Computed values

* Al2 Cd1 Te4 [P-42m, no. 111], neutral He in an interstitial position (He(i)), 28-atom supercell, referenced to the pure elements: PBEsol E_f 0.5 eV
* C4 Nb1 V5 [P4/m, no. 83]: LDA E_f -0.3 eV atom⁻¹
* Ba1 Bi1 Li1 [P6_3/mmc, no. 194]: vdW-DF-cx Debye temperature from elastic constants 203.4 K
* Ba1 Pd2 Sb1 Sn1 [P-1, no. 2], Sr atom occupying a Ba lattice site (Sr(Ba)), on 1 of 6 sublattice sites: HSE06 near-Fermi-level density of states (DOS, window half-width ≈ 0.4 eV) 0.411 states/eV per atom
* CsRbBi2S4 [C2], (100) surface, 19.6 Å film: LDA (remark: doubtful: it includes the strain energy of another functional's geometry) surface formation energy 0.2 J/m²
* Mg6 N1 Si2 (111) [Fm-3m, no. 225], 9.8 Å slab: BEEF-vdW surface formation energy 0.8 J/m²
* C2 Hf2 N3 Nb3 (100) [C2/m, no. 12], 18.4 Å slab: optB88-vdW (remark: doubtful: it includes the strain energy of another functional's geometry) surface formation energy 3.9 J/m²
* Cs2SnZn2Te4 [C2/m], (010) surface, 9.0 Å film: HSE06 calculated Eg 1.7 eV
* SrCaMnSe3 [Cmcm], Ag substituting for Mn, 1 in 6: vdW-DF (remark: not the ground state; doubtful: it includes the strain energy of another functional's geometry) ΔE_sub 1.0 eV
* In2Te3 [P1], Sn substituting for In (4-fold site), 1 in 14: r2SCAN+D3(BJ) b-axis lattice constant 4.312 angstrom, average bond length at the dopant site (4 nearest neighbors) 2.957 angstrom
* Ca4Zn2Al [R-3m]: PBEsol volume 27 A^3/atom
* Al4 As2 In1 Sb3 [Cm, no. 8]: r²SCAN electron band mass 0.27 m₀
* Ag1 Y5 (110) [P4/mmm, no. 123], 10.0 Å slab: WC near-Fermi-level density of states (DOS, window half-width ≈ 0.2 eV) 1.734 states/eV per atom
* Ag2 Al3 Cu7 [Imm2, no. 44]: HSE06 near-Fermi-level density of states (DOS, window half-width ≈ 0.4 eV) 0.230 states/eV per atom
* Co1 Rh2 Se6, film, in (100) orientation,, thickness: approx. 9 Å, indexing: ordered cell: HSE06 (remark: doubtful: the average over energy may be far from the value at the Fermi level itself, and can even change the other way) near-Fermi-level density of states (DOS, window half-width ≈ 0.2 eV) 0.559 states/eV per atom
* Be1 Cd1 S4 Zn2 [R3m, no. 160], N atom occupying a S lattice site (N(S)) (next to 1 Be and 3 Zn), on 1 of 16 sublattice sites: r²SCAN cell parameter a 3.735 angstrom, c lattice constant 37.61 angstrom, average bond length at the dopant site (4 nearest neighbors) 1.883 angstrom, change in cell volume per atom -3.456 %